First-principles data

BLYP run on Y2CuTe (P2_1/m, no. 11), substitutional Cd on the Cu site, site fraction 1/8 (remark: doubtful: it includes the strain energy of another functional's geometry) finished: substitution energy = -0.11 eV
HISS run on (11-20) CsHgInCl6 surface (P312, no. 149), t_film = 13.5 Å finished: theoretical bandgap = 4.95 eV
WC run on (11-20) YPtP surface (P-6m2, no. 187), t_film = 8.2 Å (remark: doubtful: it includes the strain energy of another functional's geometry) finished: surface energy γ = 1.56 J m⁻²
r²SCAN+SOC run on La2Ru2Al (C2/c) finished: mean density of states in a window of roughly ±0.4 eV centred on EF = 0.545 states/eV per atom
r2SCAN run on (100) SrMoO4 surface (Cmcm, no. 63), t_film = 11.4 Å finished: electron affinity = 3.40 eV
optPBE-vdW run on ScZrCu10 (Pmmm, no. 47), neutral interstitial B, cell size N_atoms = 24 finished: mean density of states in a window of roughly ±0.4 eV centred on EF = 0.552 states/eV per atom
PBEsol run on Sc2C3N6 (R32, no. 155) finished: mean electronic dielectric constant ε∞ = 4.774, long-wavelength refractive index n∞ averaged over polarisation directions = 2.185, Δn (ne − no) = 0.854
PET-OMAD-S (machine-learned potential) run on TiV3 (Cmcm, no. 63) finished: B0 = 145 GPa
r2SCAN run on Rb2CuAuCl6 (I4/mmm, no. 139) (remark: doubtful: two programs disagree under PBEsol) finished: spectral reflectance at 589 nm = 13.01 %, extinction coefficient at 589 nm = 0.796
HSE12s run on TaRh3, (0001)-oriented slab, roughly 11 Å in thickness, outermost Rh sites occupied by Ni finished: theoretical bandgap = 0.00 eV
PBEsol run on AgZnBi (C2/m), Sb substituting for Zn, 1 in 8 finished: mean density of states in a window of roughly ±0.4 eV centred on EF = 0.300 states/eV per atom
MACE-MPA-0+D3(BJ) (machine-learned potential) run on ScO2 (C2/m, no. 12), substitutional Se on the O site (next to 4 Sc), site fraction 1/16 finished: substitution energy = 6.09 eV
PBEsol run on CuH (P63mc), (11-20) surface, 8.5 Å film finished: vertical distance between the film's topmost and bottommost nuclei = 7.421 Å, shortest interatomic distance = 1.660 Å
PBEsol run on HfMnIr2Co2Al2 (P-4m2, no. 115), neutral antisite Co on the Hf sublattice, 32-atom supercell, referenced to the pure elements finished: E_form = 2.57 eV
PBEsol run on Ag2CuSnSe4 (I-4, no. 82), neutral Sn-site vacancy, cell size N_atoms = 32 finished: mean density of states in a window of roughly ±0.4 eV centred on EF = 0.633 states/eV per atom
HSE06 run on Ge9Si5 (Imm2), P substituting for Ge (site 1 of 9), 1 in 18 (remark: doubtful: it includes the strain energy of another functional's geometry) finished: substitution energy = 0.67 eV